First-principles data

We ran r2SCAN on La2Pd4InAs3 in P-4m2 and found that its colour CIELAB (L*) is 74, its colour CIELAB (a*) is -1, its colour CIELAB (b*) is 5 and its colour CIELAB (C*) is 5.

We ran r2SCAN on ErPdP in Pnma and found that its colour CIELAB (L*) is 73, its colour CIELAB (a*) is 0.00, its colour CIELAB (b*) is 1 and its colour CIELAB (C*) is 1.

When Y2NbIr4Ge3 in P-4m2 is calculated with r2SCAN, the colour CIELAB (L*) is 72, the colour CIELAB (a*) is 1, the colour CIELAB (b*) is -4 and the colour CIELAB (C*) is 4.

When ordered Ba0.5Sr0.5In2 in Imm2 is calculated with r2SCAN, the colour CIELAB (L*) is 83, the colour CIELAB (a*) is 0.00, the colour CIELAB (b*) is -1 and the colour CIELAB (C*) is 1.

When NbVCAs in P63mc is calculated with r2SCAN, the colour CIELAB (L*) is 77, the colour CIELAB (a*) is 2, the colour CIELAB (b*) is 6 and the colour CIELAB (C*) is 6.

When Ti2VMo in F-43m is calculated with r2SCAN, the colour CIELAB (L*) is 79, the colour CIELAB (a*) is 0.00, the colour CIELAB (b*) is 3 and the colour CIELAB (C*) is 3.

When Ti2CoCu in P4/mmm is calculated with r2SCAN, the colour CIELAB (L*) is 71, the colour CIELAB (a*) is 2, the colour CIELAB (b*) is -5 and the colour CIELAB (C*) is 6.

We ran r2SCAN on Y2Ru2Zn2C in C2/m and found that its colour CIELAB (L*) is 78, its colour CIELAB (a*) is -1, its colour CIELAB (b*) is 0.00 and its colour CIELAB (C*) is 1.

We ran r2SCAN on Sc6PN2S3 in C2/m and found that its colour CIELAB (L*) is 53, its colour CIELAB (a*) is 2, its colour CIELAB (b*) is -4 and its colour CIELAB (C*) is 5.

When Sc6MgIn5 in Immm is calculated with r2SCAN, the colour CIELAB (L*) is 79, the colour CIELAB (a*) is 1, the colour CIELAB (b*) is 3 and the colour CIELAB (C*) is 4.

When BaRhAl4 in Pmma is calculated with r2SCAN, the colour CIELAB (L*) is 75, the colour CIELAB (a*) is -1, the colour CIELAB (b*) is -2 and the colour CIELAB (C*) is 2.

When MgTi2Ir2CuAl2 in P-4m2 is calculated with r2SCAN, the colour CIELAB (L*) is 79, the colour CIELAB (a*) is -4, the colour CIELAB (b*) is 7 and the colour CIELAB (C*) is 8.

When SrAu3Sc4O12 in Im-3 is calculated with r2SCAN, the colour CIELAB (L*) is 49, the colour CIELAB (a*) is 0.00, the colour CIELAB (b*) is -8 and the colour CIELAB (C*) is 8.

When SrRu2Ga3 in Cmcm is calculated with r2SCAN, the colour CIELAB (L*) is 76, the colour CIELAB (a*) is 2, the colour CIELAB (b*) is 15 and the colour CIELAB (C*) is 15.

When TaV2B6 in P6/mmm is calculated with r2SCAN, the colour CIELAB (L*) is 80, the colour CIELAB (a*) is 2, the colour CIELAB (b*) is 14 and the colour CIELAB (C*) is 14.

We ran r2SCAN on Ce3Ru4Al12 in P63/mmc and found that its colour CIELAB (L*) is 76, its colour CIELAB (a*) is -1, its colour CIELAB (b*) is 3 and its colour CIELAB (C*) is 3.

When Mg2Ni3In2 in R-3m is calculated with r2SCAN, the colour CIELAB (L*) is 74, the colour CIELAB (a*) is 9, the colour CIELAB (b*) is 9 and the colour CIELAB (C*) is 13.

We ran r2SCAN on Zr3CN2 in P-3m1 and found that its colour CIELAB (L*) is 73, its colour CIELAB (a*) is 23, its colour CIELAB (b*) is 46 and its colour CIELAB (C*) is 51.

When Sc2Pd3Zn4 in C2/m is calculated with r2SCAN, the colour CIELAB (L*) is 78, the colour CIELAB (a*) is 0.00, the colour CIELAB (b*) is 4 and the colour CIELAB (C*) is 4.

When ordered YAu2Ga1.5Al0.5 in P-4m2 is calculated with r2SCAN, the colour CIELAB (L*) is 76, the colour CIELAB (a*) is 3, the colour CIELAB (b*) is 2 and the colour CIELAB (C*) is 4.

We ran r2SCAN on Ca2Rh3Ir3B4 in P2/m and found that its colour CIELAB (L*) is 74, its colour CIELAB (a*) is -4, its colour CIELAB (b*) is 5 and its colour CIELAB (C*) is 7.

When ZrNiGa in P-62m is calculated with r2SCAN, the colour CIELAB (L*) is 80, the colour CIELAB (a*) is 0.00, the colour CIELAB (b*) is 2 and the colour CIELAB (C*) is 2.

We ran r2SCAN on Ti2NiRu in P4/mmm and found that its colour CIELAB (L*) is 76, its colour CIELAB (a*) is -1, its colour CIELAB (b*) is -4 and its colour CIELAB (C*) is 4.

When Pd12Bi3Sb in P4/mmm is calculated with r2SCAN, the colour CIELAB (L*) is 84, the colour CIELAB (a*) is 0.00, the colour CIELAB (b*) is 2 and the colour CIELAB (C*) is 2.

When SrMg5Zn3 in Cmcm is calculated with r2SCAN, the colour CIELAB (L*) is 88, the colour CIELAB (a*) is 2, the colour CIELAB (b*) is 1 and the colour CIELAB (C*) is 2.

We ran r2SCAN on Sr2AgSn in Fm-3m and found that its colour CIELAB (L*) is 73, its colour CIELAB (a*) is 8, its colour CIELAB (b*) is -12 and its colour CIELAB (C*) is 14.

When Zr7Ni10 in Cmce is calculated with r2SCAN, the colour CIELAB (L*) is 78, the colour CIELAB (a*) is -1, the colour CIELAB (b*) is 3 and the colour CIELAB (C*) is 4.

When V4WRh in C2/m is calculated with r2SCAN, the colour CIELAB (L*) is 83, the colour CIELAB (a*) is 0.00, the colour CIELAB (b*) is 4 and the colour CIELAB (C*) is 4.

We ran r2SCAN on BaRh2P2 in I4/mmm and found that its colour CIELAB (L*) is 66, its colour CIELAB (a*) is 2, its colour CIELAB (b*) is 1 and its colour CIELAB (C*) is 2.

We ran r2SCAN on La2RhCu3Sn4 in P-4m2 and found that its colour CIELAB (L*) is 78, its colour CIELAB (a*) is -1, its colour CIELAB (b*) is 9 and its colour CIELAB (C*) is 9.

We ran r²SCAN+rVV10 on ZnBi in P63/mmc and found that its colour CIELAB (L*) is 87, its colour CIELAB (a*) is 1, its colour CIELAB (b*) is -6 and its colour CIELAB (C*) is 6.

When MgIr6Si4 in P-6m2 is calculated with r2SCAN, the colour CIELAB (L*) is 75, the colour CIELAB (a*) is -1, the colour CIELAB (b*) is 4 and the colour CIELAB (C*) is 4.